tetragonal Zr2Ru2PtGe2 [P-4m2], non-spin-polarized; r2SCAN; density ρ 9.85 g cm⁻³; atomization energy per atom 6.07 eV/atom; DOS(EF) 0.457 per eV per atom
tetragonal PrMg12 [I4/mmm]; r2SCAN; density ρ 2.32 g cm⁻³; E_hull (compound itself excluded from the hull) -5 meV atom⁻¹; DOS(EF) 0.30 per eV per atom
tetragonal Ir2Be [I4/mcm]; PBE; density ρ 17.77 g cm⁻³; E_hull (compound itself excluded from the hull) 178 meV atom⁻¹; atomization energy per atom 6.32 eV/atom; DOS(EF) 1.20 per eV per atom
tetragonal TlF [P4/nmm]; r²SCAN+rVV10; density ρ 9.12 g cm⁻³; atomization energy per atom 3.51 eV/atom; vs experimental value: TlF (Pbcm): cohesive energy 582 kJ/mol (heats of formation); TlF (α): density 8.36 g/cm³
tetragonal LuCuGa3 [P4/nmm]; r2SCAN; density ρ 8.62 g cm⁻³; E_hull (compound itself excluded from the hull) 32 meV atom⁻¹; atomization energy per atom 3.76 eV/atom; DOS(EF) 0.18 per eV per atom
rhombohedral NaHf2ZrN4 [R3m]; r²SCAN+rVV10; density ρ 8.87 g cm⁻³; E_hull (compound itself excluded from the hull) 51 meV atom⁻¹; atomization energy per atom 6.70 eV/atom; DOS(EF) 0.16 per eV per atom
tetragonal TbPd2P2 [I4/mmm]; PBE; density ρ 8.61 g cm⁻³; E_hull (compound itself excluded from the hull) 24 meV atom⁻¹; DOS(EF) 0.26 per eV per atom
hexagonal YCu2 [P6/mmm]; PBE; density ρ 6.44 g cm⁻³; E_hull (compound itself excluded from the hull) 10 meV atom⁻¹; atomization energy per atom 4.01 eV/atom; DOS(EF) 0.55 per eV per atom
monoclinic Mg2AlTeI5 [Cm]; r²SCAN+rVV10; density ρ 3.87 g cm⁻³; E_hull (compound itself excluded from the hull) 108 meV atom⁻¹; atomization energy per atom 2.81 eV/atom
tetragonal Ac2MgSiAs [P4/nmm]; r2SCAN; density ρ 6.51 g cm⁻³; E_hull (compound itself excluded from the hull) 40 meV atom⁻¹; atomization energy per atom 4.24 eV/atom; DOS(EF) 0.71 per eV per atom
orthorhombic RaNiSi [Cmce]; r2SCAN; density ρ 6.75 g cm⁻³; E_hull (compound itself excluded from the hull) 25 meV atom⁻¹; atomization energy per atom 4.01 eV/atom; DOS(EF) 0.72 per eV per atom
cubic Cs3YF6 [Fm-3m]; r2SCAN; density ρ 4.08 g cm⁻³; E_hull (compound itself excluded from the hull) 35 meV atom⁻¹; atomization energy per atom 4.68 eV/atom
GdSBr [R-3m]; r²SCAN+rVV10; density ρ 5.23 g cm⁻³; E_hull (compound itself excluded from the hull) 61 meV atom⁻¹; atomization energy per atom 5.17 eV/atom; vs experimental value: GdSBr (monoclinic, P21/c): density 5.62 g/cm³ (X-ray density)
Cu2BeSiS4 [Pnma]; r²SCAN+rVV10; density ρ 3.60 g cm⁻³; E_hull (compound itself excluded from the hull) 46 meV atom⁻¹; atomization energy per atom 4.36 eV/atom
Pd2HfAl [P63/mmc], no spin; r2SCAN; density ρ 10.41 g cm⁻³; atomization energy per atom 5.36 eV/atom; DOS(EF) 0.664 per eV per atom
orthorhombic PbSe [Cmcm]; r²SCAN+rVV10; density ρ 8.36 g cm⁻³; atomization energy per atom 3.54 eV/atom; vs experimental value: PbSe (Fm-3m): cohesive energy 523 kJ/mol, or 2.71 eV per atom (heats of formation); PbSe (halite, Fm-3m): density 8275 kg/m³
tetragonal BaIr2Si2 [I4/mmm]; PBE; density ρ 9.32 g cm⁻³; E_hull (compound itself excluded from the hull) 50 meV atom⁻¹; atomization energy per atom 5.94 eV/atom; DOS(EF) 0.23 per eV per atom
CuAlSeS [Pmc21]; r²SCAN+rVV10; density ρ 4.24 g cm⁻³; E_hull (compound itself excluded from the hull) 10 meV atom⁻¹; atomization energy per atom 4.26 eV/atom
trigonal Ba2CuS [P-3m1]; PBE; density ρ 4.40 g cm⁻³; E_hull (compound itself excluded from the hull) 89 meV atom⁻¹; atomization energy per atom 3.61 eV/atom; DOS(EF) 0.75 per eV per atom
orthorhombic LiTiO(PO4) [Aem2]; r2SCAN; density ρ 3.15 g cm⁻³; E_hull (compound itself excluded from the hull) 50 meV atom⁻¹; atomization energy per atom 5.77 eV/atom
NaZr4Se5 [P63/mmc]; r2SCAN; density ρ 6.21 g cm⁻³; atomization energy per atom 5.18 eV/atom; DOS(EF) 0.398 per eV per atom
tetragonal Dy3Y2Pd2Pb [I4cm]; r2SCAN; density ρ 8.69 g cm⁻³; E_hull (compound itself excluded from the hull) 31 meV atom⁻¹; DOS(EF) 0.87 per eV per atom
hexagonal Li2PtSi3 [P6_3/mmc]; BEEF-vdW; density ρ 5.54 g cm⁻³; DOS(EF) 0.08 per eV per atom
monoclinic Li8HgCd3Cl16 [C2/m]; r²SCAN+rVV10; density ρ 3.23 g cm⁻³; E_hull (compound itself excluded from the hull) 50 meV atom⁻¹; atomization energy per atom 3.10 eV/atom
rhombohedral ordered Sr0.5Ca0.5Ni2 [R-3m]; r2SCAN; density ρ 6.34 g cm⁻³; E_hull (compound itself excluded from the hull) 81 meV atom⁻¹; atomization energy per atom 3.76 eV/atom; DOS(EF) 0.78 per eV per atom
Ag2NiO2 [C2/m]; r2SCAN; density ρ 8.52 g cm⁻³; E_hull (compound itself excluded from the hull) 35 meV atom⁻¹; atomization energy per atom 3.82 eV/atom; DOS(EF) 0.30 per eV per atom
cubic Rh3ZnB [Pm-3m]; r2SCAN; density ρ 9.73 g cm⁻³; E_hull (compound itself excluded from the hull) 161 meV atom⁻¹; atomization energy per atom 5.02 eV/atom; DOS(EF) 0.74 per eV per atom
tetragonal TbCo2P2 [I4/mmm]; r2SCAN; density ρ 8.18 g cm⁻³; DOS(EF) 0.40 per eV per atom
trigonal Ho3Ru2Pt [P-3m1]; PBEsol; density ρ 13.07 g cm⁻³; DOS(EF) 0.37 per eV per atom
cubic LiCa [Pm-3m]; PBEsol; density ρ 1.28 g cm⁻³; DOS(EF) 0.93 per eV per atom
orthorhombic VCoNi2 [Cmcm]; r2SCAN; density ρ 8.66 g cm⁻³; atomization energy per atom 4.83 eV/atom; DOS(EF) 0.599 per eV per atom
B2 LaAg; r2SCAN; density ρ 7.37 g cm⁻³; E_hull (compound itself excluded from the hull) 8 meV atom⁻¹; atomization energy per atom 3.66 eV/atom; DOS(EF) 0.75 per eV per atom